Calculations on hexagonal Hf$_{4}$AuC$_{2}$S (space group #187) with DFT (r2SCAN) yield a mass per unit volume of 12.8 g/cc. Calculations on tetragonal LaNiPtGa$_{2}$ (space group #129) with DFT (r2SCAN) yield a mass per unit volume of 9.54 g/cc. Calculations on orthorhombic Fe$_{14}$GaAl (space group #65) with DFT (r2SCAN) yield a mass per unit volume of 7.64 g/cc. Calculations on monoclinic Ti$_{3}$V$_{5}$O$_{16}$ (space group #8) with r2SCAN+U yield a mass per unit volume of 4.14 g/cc.